Task: estimate the r²SCAN+rVV10 result for an N atom (in H3N2; bonded to H and N, and to 2 Cu of the surface) of the adsorbed product of the step N2H4 → NHNH2* + H* (N2H4 dissociates at a bond to H) on clean (100) surface of copper (at a coverage of 0.99/nm²) (remark: the product may have lower forms).
Answer: N–H bond length 1.02 Å, N–N bond length 1.46 Å, shortest adsorbate–surface N–Cu distance 1.94 Å, N-Cu bond length to surface (max) 2.01 Å and height relative to the topmost heavy atom of the surface before adsorption 1.5 Å

Q: What does DD-PBE0 on HSE06 geometries give for the hydrogen interstitial next to hafnium-site lanthanum in ferroelectric orthorhombic HfO2 (charge +1, spin 1/2, about C1 symmetry, nucleus: H with 1 O at 0.97 Å, 2 Hf at 2.40 to 2.43 Å and 1 La at 2.87 Å, part of the defect, 3.94 Å from the atom with the most spin) (remark: a lower, rearranged state exists; the electron may be partly the host's own)?
A: The A_iso(¹H) is -0.23 MHz, the ¹H dipolar hyperfine coupling T (A∥ = a_iso + 2T) is 0.87 MHz and the Voronoi spin population of the atom is 0.000 electrons.

Q: What does rev-vdW-DF2 give for Mg in place of one Si atom 0.7 Å below the Si/Ti-terminated TiSi(210) surface (axes b < c < a, Mg relaxes off the site) (remark: this method missed its lab check on pure metals)?
A: The energy to replace one silicon atom with magnesium using the elemental solids as reservoirs is 2.25 eV and the solute segregation energy (zero at the corresponding site 5.0 Å deep, negative where this site is more stable) is -0.40 eV.

Task: estimate the CCSD(T)//ωB97X-D3(BJ) result for the gas-phase dissociative electron attachment e⁻ + AlMe2(StBu) → AlMe(StBu)⁻ + CH3 (remark: not checked against measurements).
Answer: thermodynamic threshold energy at 0 K 1.99 eV

Q: What does HSE06 ΔSCF on r²SCAN+rVV10 geometries give for a Cl atom (bonded to Cu of the surface) of reacted Si(nPr)Cl3 (split into C3H7Cl2Si (on Cu and O) and Cl (on Cu)) on clean Cu2O(111) slab (at a coverage of 0.81/nm²) (remark: its lab check passed, but had no case like this; another termination may be more stable; the surface is metastable, as it has a lower form; includes a rearrangement of the slab; other products may be lower)?
A: The Cl 2p3/2 binding energy (referenced to the vacuum level of the adsorbate-free surface, calibrated to one measured line) is 203.08 eV.

Task: estimate the harmonic transition-state theory on optB88-vdW//rev-vdW-DF2 result for the reaction Cu(Me-amd)* → Cu(CH3NC(CH3)NCH2)* + H* on Al-terminated θ-CuAl2(001) precovered with 21.9 Cu per nm² (1.46 nm² cell, Me-amd: N,N'-dimethylacetamidinate) (remark: the same calculation in rev-vdW-DF2 missed its lab check on clean surfaces' barriers; the surface itself rearranges; the layer rearranges into a lower form than its reference; an adsorbed state may be short-lived; the layer has a lower arrangement that the search missed; counts from the reactant's rearranged layer; the top may be too high, as its layer is in a higher form than the reactant's; the layer is metastable; may be too fast, as any rise to the separated fragments isn't counted).
Answer: decadic logarithm of the forward rate coefficient in s⁻¹ at 200 °C -2.7, decadic logarithm of the forward rate coefficient in s⁻¹ at 300 °C 0.0 and decadic logarithm of the forward rate coefficient in s⁻¹ at 400 °C 1.8

Q: What does DFT-r2SCAN give for dissolved Zn in Ni3Si (Pm-3m) (rich limits set by the pure elements or spontaneous vacancies, ignoring other compounds) (remark: this method missed its lab check; this route is in doubt)?
A: The equilibrium Ea for Ni-vacancy-assisted diffusion from the ground-state site, Ni-rich is 3.34 eV and the activation energy for Ni-vacancy-mediated diffusion at equilibrium under Si-rich conditions, referenced to the most stable site is 1.95 eV.

Q: What does LAK on r²SCAN geometries give for an O atom (bonded to 1 Ga and 3 Zn at 1.91 to 2.05 Å) in non-crystalline In–Ga–Zn oxide with [In]:[Ga]:[Zn] = 5:1:6 (quenched structure 7, no defects) (remark: such values missed their lab check; a learned potential made the glass)?
A: The oxygen-17 quadrupolar coupling C_Q is 2.48 MHz.

Q: What does DFT-PBEsol give for GaN, layered hexagonal, buckling suppressed by constraint, cation-site dopants Mg (8.33%) and Hf (8.33%) (0% biaxial strain relative to the wurtzite phase's (0001) plane, one Ga40Mg4Hf4N48 SQS cell) (remark: not checked against measurements)?
A: The relative energy with respect to the wurtzite film is 417.6 meV per formula unit.

Task: estimate the DFT-r2SCAN result for Ge/Ti co-substituted Pca2₁ ZrO2 (Ge on 3.12% of cation sites, Ti on 3.12% of cation sites) (stress-free, single Zr30GeTiO64 special quasirandom structure, collective polarization reversal through the nonpolar tetragonal intermediate) (remark: the same calculation in r2SCAN+rVV10 missed its lab check; real films switch at far lower fields).
Answer: intrinsic Ec from the steepest slope of the path (forward) 7.4 MV/cm and backward-switching intrinsic Ec, from the steepest gradient of the energy–polarization path 7.4 MV/cm

Task: estimate the DFT-PBEsol result for diffusion of the pair of substitutional Cl and a vacancy on Al sites along the Σ5 (310)[001] symmetric tilt grain boundary in CsCl-type NiAl (remark: not checked against measurements; a path might leave an antisite behind; a lower path may exist).
Answer: migration barrier along [1-30] 3.43 eV, minimum migration barrier over directions, relative to the bulk value -0.52 eV and migration barrier in the easiest direction minus the bulk's, plus the segregation energy -2.84 eV

Task: estimate the r²SCAN on HSE06 geometries result for aluminum-site lithium in AlN (charge 0, spin 1, about Cs symmetry, nucleus: N with 4 Al at 1.89 Å, 2.9 Å from the atom with the most spin, mean of 5 alike) (remark: in a test radical the isotropic part was over 25% off the all-electron value).
Answer: ¹⁴N isotropic hyperfine coupling constant 1.96 MHz and dipolar hyperfine coupling T of ¹⁴N (A∥ = A_iso + 2T) 1.39 MHz

Task: estimate the HSE06 on r²SCAN+rVV10 geometries result for HfO2:Ca (Pca2₁, 6.25% cation-site substitution, 3.12% of O sites vacant for charge balance) ((001) film, +2% biaxial strain, Hf30Ca2O62 SQS cell, homogeneous polarization switching via Pbcm with O crossing the cation planes).
Answer: theoretical bandgap (at the transition state) 4.89 eV

Task: estimate the r²SCAN molecular dynamics result for the recoil ejection of F from the surface of initially bare MgO(100), then modified (O replaced by 2 F: 0.7 per nm²) (kick along the outward normal to the F atom, which has 5 F-Mg bonds to the surface and lies 1.86 Å below the highest atom, 1.41 nm² cell at 0 K, one trajectory after a recoil of 15.3 eV).
Answer: sphere-integrated magnetic moment on the F after 40.03 fs 0.00 Bohr magnetons, sphere-integrated magnetic moment on the F after 48.05 fs 0.00 Bohr magnetons and sphere-integrated magnetic moment on the F after 57.7 fs 0.20 Bohr magnetons

Task: estimate the DFT-HSE06 result for C on B's site next to C on N's site in h-BN (P63/mmc) (at the measured lattice, charge -1, spin 1/2, about C2v symmetry, nucleus: B with 3 N at 1.44 to 1.46 Å, 2.49 Å from the atom with the most spin, mean of 2 alike) (remark: in a test radical the isotropic part was over 25% off the all-electron value).
Answer: ¹¹B Fermi contact term A_iso 2.53 MHz and A_dip(¹¹B) (A∥ = A_iso + 2A_dip) 1.77 MHz

Task: estimate the DFT-HSE06 result for a tin-vacancy complex in C (Fd-3m) (lowest-energy structure taken separately for each charge).
Answer: change in charged-state formation energy at EF = VBM, q = -2, hydrostatic ΔV/V = -1.5% 504 meV, change in charged-state formation energy at EF = VBM, q = -2, hydrostatic ΔV/V = +1.5% -497 meV, change in defect formation energy at -2% biaxial strain in the (001) plane, most favorable orientation, charge state -2, Fermi level at the VBM 880 meV, change in defect formation energy at +2% biaxial strain in the (001) plane, most favorable orientation, charge state -2, Fermi level at the VBM -1684 meV, ΔE_form (-1% strain, uniaxial stress ∥ [110], q = -2, EF at VBM, most stable orientation) 26 meV and ΔE_form (+1% strain, uniaxial stress ∥ [110], q = -2, EF at VBM, most stable orientation) -574 meV

Task: estimate the RPBE//r²SCAN+rVV10 result for the reaction SiH2Cl2(g) → SiH2Cl* + Cl* (dissociative adsorption; SiH2Cl goes to the Ge atom and Cl to the Sn atom) at neighbouring atoms of two dimers in one row (bare Ge and bare Sn) on H-terminated Ge(001)-(2×1) except at the reaction site (2.56 nm² supercell) (remark: r2SCAN+rVV10 missed its lab check on barriers).
Answer: activation energy from the adsorbed state 0.41 eV, apparent barrier referenced to separated reactants 0.79 eV, backward reaction barrier 1.45 eV and overall reaction barrier, maximum energy rise from any state to a subsequent state 0.79 eV

Task: estimate the r²SCAN ΔSCF on r²SCAN+rVV10 geometries result for a surface Ru atom (bonded to H and 9 Ru, and to C of the adsorbate; level with the adsorbate-free surface's top heavy atom) beside intact adsorbed W(NtBu)2(NMe2)2 on bare Ru(0001) (coverage 0.63 per nm²) (remark: its lab check passed, but had no case like this; partly dissociated, with a bond stretched by over 18%; at best metastable, as a reacted form is lower).
Answer: BE(Ru 3d5/2) relative to the Fermi edge with single-line experimental calibration 279.71 eV, Ru 3d5/2 chemical shift referenced to the substrate's own Ru 3d5/2 line -0.29 eV, initial-state term of ΔEB(Ru 3d5/2) relative to the substrate line -0.25 eV and ΔBE_final(Ru 3d5/2) vs. substrate peak -0.04 eV

Q: What does HSE06//r²SCAN+rVV10 give for a single H adatom on monolayer 1T-PtSe2 (remark: the same calculation in r2SCAN+rVV10 missed its lab check on barriers)?
A: The lowest hopping diffusion barrier is 0.580 eV.

Task: estimate the r²SCAN+rVV10//rev-vdW-DF2 result for the reaction SiH2F* → SiH2* + F* on Pt(111) (remark: the same calculation in rev-vdW-DF2 missed its lab check; only an estimate, as no saddle converged; further bonds break past the saddle; the top lies below the separated reactants or products).
Answer: ETS − EIS, with the adsorbed reactant as initial state 0.52 eV

Q: What does r²SCAN-D4/SMD//B3LYP-D4 give for the aqueous cleavage of the Hf-N bond of HfF3-NH2 (a cluster model of the oxidised surface of a nitride of Hf) by water (3 further explicit waters, in pure water, hydrolysis) (remark: this method missed its lab check; includes the metal's uptake of water; the metal may hold too few waters)?
A: The free energy of the pre-reaction complex with respect to the isolated reactants at 25 °C is -156.1 kJ mol⁻¹, the G(TS) − ΣG(isolated reactants) for Hf–N bond cleavage at 25 °C is -112.0 kJ mol⁻¹ and the relative Gibbs energy of the post-reaction complex (25 °C, separated reactants as zero) is -163.8 kJ mol⁻¹.

Task: estimate the r²SCAN with a full core hole result for an O atom (neighbours Zn at 2.00 Å (which has 4 O), Ga at 2.05 Å (5 O), In at 2.15 Å (6 O), In at 2.32 Å (6 O)) in non-crystalline In–Ga–Zn oxide with [In]:[Ga]:[Zn] = 2:3:1 (pristine structure from quench run 2, 1 eV line broadening, absolute energy scale set by the measured peak of ZnO) (remark: not checked against measurements; a learned potential made the glass).
Answer: cross section at the 1st of 3 maxima in the O K-edge NEXAFS spectrum 1.50 Mb, peak absorption cross section at the oxygen K edge (2nd peak out of 3) 0.61 Mb and absolute height of the 3rd of 3 oxygen K-edge absorption peaks 0.45 Mb

Task: estimate the DD-RSH-CAM result for the hydrogen interstitial in luzonite-type AlGa3As4 (ordered alloy).
Answer: shortest H–As bond length, q = +1 1.51 Å and shortest H–Al bond length, q = -1 1.70 Å

Task: estimate the DFT-HSE06 result for Rh on Zn's site in wurtzite ZnO (P63mc) (charge +1, spin 1, about C3v symmetry, nucleus: Zn with 4 O at 1.94 to 2.01 Å, 2.99 Å from the atom with the most spin, mean of 3 alike) (remark: the isotropic part lacks core polarization).
Answer: isotropic part of the zinc-67 hyperfine coupling -1.80 MHz and Zn-67 anisotropic HFCC A_dip (A∥ = A_iso + 2A_dip) 0.12 MHz

Q: What does DFT-r2SCAN give for silicon-site vanadium next to carbon-site sulfur in 4H-SiC (lowest-energy structure taken separately for each charge) (remark: not checked against measurements)?
A: The lowest eigenvalue of the elastic dipole tensor in charge state 0 (positive for lattice expansion) is 8.6 eV, the P2 (q = 0), elastic dipole tensor eigenvalue with P1 ≤ P2 ≤ P3 (positive for expansion) is 25.4 eV and the largest eigenvalue of the defect force-dipole tensor at charge 0 (positive when the defect expands the lattice) is 26.3 eV.

Task: estimate the DFT-r2SCAN result for P substituting for Ru at the coincidence interface of RuAl(110) with Ti(0001) (one solute atom per 1.26 nm², matched at 10:18 surface cells, rotated by 5.3°, Ti strained by -2.2% and -4.2%) (remark: this method missed its lab check; an idealized interface, with no sites tried inside the Ti; the conductor would break within itself first).
Answer: Rice-Wang change in cleavage work per impurity atom (negative when embrittling), impurity left on the Ti side of the cleaved interface -2.18 eV and ΔW_sep per unit area, solute staying with the Ti slab on separation -0.28 J/m^2

Task: estimate the RPBE on r²SCAN geometries result for palladium diffusion by exchange with a vacancy in MoP (P-6m2) (substituting for P, as a complex with a vacant P site) (remark: the same calculation in r2SCAN missed its lab check).
Answer: activation energy of diffusion at a fixed vacancy concentration 1.56 eV

Q: What does DFT-r2SCAN give for silicon-site gold in NbSi2 (P6_222) (remark: not checked against measurements)?
A: The solution energy of Au relative to bulk Au and bulk Si is 1.75 eV.

Q: What does r²SCAN+rVV10 on rev-vdW-DF2 geometries give for an ordered monolayer of the carboxylic acid C11H5F17O2 (R-COOH → RCOO* + H*, R = 1H,1H,2H,2H-perfluorodecyl, H* on a surface anion) on rutile GeO2, clean (110) surface (surface density 3.74 molecules per nm², 2 in each cell) (remark: this kind of calculation missed its lab check; sensitive to the slab's thickness; such changes were mostly too negative)?
A: The WF shift vs. uncoated substrate (flat-band vacuum-level step) is -0.50 eV.

Task: estimate the HSE06 on r²SCAN geometries result for an In atom (bonded to 6 O; 3.48 Å from the defect) at interstitial H (charge -1; as H on metal; nearest metals In at 1.8 Å, In at 2.0 Å, In at 3.1 Å, In at 3.2 Å and In at 3.2 Å) in amorphous In2O3 (remark: such values missed their lab check, which had only other elements; a learned potential made the glass; usually not the lowest form at this charge).
Answer: quadrupole coupling constant C_Q of ¹¹⁵In 172 MHz

Task: estimate the RPBE result for F diffusion along the coincidence interface of Ir(111) with Si-terminated 3C-SiC(111) (matched at 4:3 surface cells, rotated by 30°, SiC strained by 1.9% and 1.9%) (remark: the same calculation in r2SCAN missed its lab check; an idealized interface).
Answer: ΔE_seg (reference: most stable solute site in bulk Ir, negative = segregation favored) -2.48 eV

Q: What does PBEsol (partly with r²SCAN force constants) + T-matrix and Boltzmann transport give for Li on Ga's site in ZnInGaO4 (R3m) (ordered model, charge -2, no free-carrier scattering, 1e20 defects/cm³) (remark: the same calculation in r2SCAN missed its lab check on dopants that give free carriers; the real, disordered material conducts heat much less well)?
A: The mean rate of pure mass-difference scattering of phonons by defects at 1.5 THz is 0.41 ns⁻¹.